Simulation summary

| compound | method | energy of formation [eV per atom] | measured |
|---|---|---|---|
| alpha-magnesium dichloride | optB86b-vdW | -2.10 | formation enthalpy -153.28 kcal/mol (chloromagnesite) |